{"compound": "rankinite (Ca3Si2O7)", "method": "r²SCAN", "square root of the a-axis mean-square displacement of O at 298 K [Å]": 0.098, "√⟨u_b²⟩ of O at 298 K [Å]": 0.089, "root-mean-square displacement of oxygen along the c axis at 298 K [Å]": 0.095}
{"compound": "LaTaON2", "space_group": "Pmc21", "method": "r²SCAN", "square root of the a-axis mean-square displacement of O at 298 K [Å]": 0.080, "√⟨u_b²⟩ of O at 298 K [Å]": 0.069, "root-mean-square displacement of oxygen along the c axis at 298 K [Å]": 0.081, "square root of the a-axis mean-square displacement of N at 298 K [Å]": 0.083, "√⟨u_b²⟩ of N at 298 K [Å]": 0.088, "root-mean-square displacement of nitrogen along the c axis at 298 K [Å]": 0.084}
{"compound": "olivine-type Ca2GeS4", "method": "r²SCAN+rVV10", "square root of the a-axis mean-square displacement of Ca at 298 K [Å]": 0.125, "√⟨u_b²⟩ of Ca at 298 K [Å]": 0.114, "root-mean-square displacement of calcium along the c axis at 298 K [Å]": 0.112, "square root of the a-axis mean-square displacement of Ge at 298 K [Å]": 0.105, "√⟨u_b²⟩ of Ge at 298 K [Å]": 0.103, "root-mean-square displacement of germanium along the c axis at 298 K [Å]": 0.086}
{"compound": "Cd2BeO3", "space_group": "Cmc21", "method": "r²SCAN", "square root of the a-axis mean-square displacement of Cd at 298 K [Å]": 0.093, "√⟨u_b²⟩ of Cd at 298 K [Å]": 0.095, "root-mean-square displacement of cadmium along the c axis at 298 K [Å]": 0.103, "square root of the a-axis mean-square displacement of Be at 298 K [Å]": 0.088, "√⟨u_b²⟩ of Be at 298 K [Å]": 0.080, "root-mean-square displacement of beryllium along the c axis at 298 K [Å]": 0.079}